{"formula": "bare, unpassivated (001) surface of the C54 polymorph of TiSi₂", "case": "surface Ti atom (bonded to 8 Si, and to Cl of the adsorbate; level with the adsorbate-free surface's top heavy atom; one of 2 alike) beside intact adsorbed SiCl4, coverage 0.64 per nm²", "xc": "r²SCAN ΔSCF on r²SCAN+rVV10 geometries", "remark": "its lab check passed, but had no case like this; the thin slab distorts; the surface is metastable, as it has a lower form; at best metastable, as a reacted form is lower", "core-level Ti 2p3/2 binding-energy shift (relative to the substrate's own line) [eV]": 0.46, "initial-state part of the Ti 2p3/2 shift (relative to the substrate's own line) [eV]": 0.83, "final-state (screening) part of the Ti 2p3/2 shift (relative to the substrate's own line) [eV]": -0.37}
{"formula": "TiN(111), with a full layer of O in the places of the next N, and H on one O in three", "case": "surface Ti atom (bonded to 3 O, and to 2 O of the adsorbate; 0.9 Å above the adsorbate-free surface's top heavy atom; one of 2 alike) beside intact adsorbed RuO4, coverage 1.08 per nm²", "xc": "RPBE ΔSCF on r²SCAN+rVV10 geometries", "remark": "its lab check passed, but had no case like this; an idealized termination; partly dissociated, with a bond stretched by over 18%; a bond of the surface opens", "core-level Ti 2p3/2 binding-energy shift (relative to the substrate's own line) [eV]": 0.96}